- BiCa3O6 (R-3), neutral Ca on the Bi site (Ca_Bi) (site 1 of 2), cell size N_atoms = 40: r²SCAN average outward displacement of the defect's nearest neighbors 0.161 Å, largest displacement of a host atom 0.218 Å
- Zn4Pt4Sr3 (I-42m), neutral interstitial C atom (C_i), pure-element reservoirs, 33-atom supercell: r²SCAN (remark: doubtful) defect formation energy 2.0 eV
- VZnO3(0 0 1) slab (Pnma), 10.1 Å thick film: HSE06 VBM depth below vacuum 6.2 eV
- BiCuSrSe3 (P2_1/m): r²SCAN E_form -1.0 eV atom⁻¹
- Sn2Ge2SSe7 (P1), In substituting for Ge (next to 6 Se), 1 in 4: r2SCAN+D3(BJ) lattice parameter a 3.710 Å, b-axis lattice constant 6.412 Å, c-axis lattice parameter 12.94 Å, ⟨d⟩ from the doped site to its 6 NNs 2.717 Å, volumetric strain based on volume per atom 1.424 %
- NiMnS4 (C2/m), two-dimensional structure, 2-layer: PBEsol+DMFT largest paramagnetic-state d-shell local moment at long times 2.846 μ_B, maximum equal-time d-shell moment 3.134 μ_B
- Al6GaNP6 (Cm), Hg incorporated on the Al sublattice (Hg_Al) (site 2 of 6), sublattice concentration 1/18: PBEsol+D3(BJ) calculated max. energy gap near E_F 0.644 eV, calculated electronic gap between occupied and empty levels 0.000 eV
- AuCa2O2Br(11-20) slab (R-3m), 9.4 Å thick film: MGGAC electron affinity 1.8 eV